Crystal; Space group; System; Method; 50% quantile of the κ_L-weighted phonon frequency distribution [cm-1]; 90% quantile of the κ_L-weighted phonon frequency distribution [cm-1]
Sr4CrTaO8; Cmmm; at 300 K; r2SCAN+U; 65; 349
Ca6 Ga1 N5; P6₃/mcm, no. 193; for T = 600 K; r2SCAN; 85; 234
Al2 As1 Mn1 O8; Cmmm, no. 65; for T = 300 K; r2SCAN+U; 122; 293
EuIr4In2Ge4; I-42m; at 600 K; r2SCAN; 42; 96
HoFeO₃ perovskite; -; for T = 300 K; r2SCAN+U; 59; 241
Ag1 Cd1 In1 S3; Cm, no. 8; for T = 300 K; r2SCAN+rVV10; 35; 108
La2Co2O5; Pnma; at 300 K; r2SCAN+U; 44; 168
F1 O7 Ru1 Ta2; Cmmm, no. 65; for T = 600 K; r2SCAN; 96; 320
Fe1 S1 Sb1; P2₁/c, no. 14; for T = 300 K; r2SCAN; 64; 132
Au1 Mg1 O2; Cmmm, no. 65; for T = 600 K; r2SCAN; 74; 248
TiNF; Pmmn; at 300 K; r2SCAN+rVV10; 90; 305
Na2 Pd1 S2; Cmc2₁, no. 36; for T = 300 K; r2SCAN; 67; 133
MgNb2O6; Pbcn; at 300 K; r2SCAN; 71; 214
alpha-KErW₂O₈; -; for T = 600 K; r2SCAN; 56; 441
Ag2 Cs2 Se4 Th1; C2/m, no. 12; for T = 300 K; r2SCAN+rVV10; 31; 57
Cu1 Fe5 O8; F4̄3m, no. 216; for T = 300 K; r2SCAN+U; 55; 191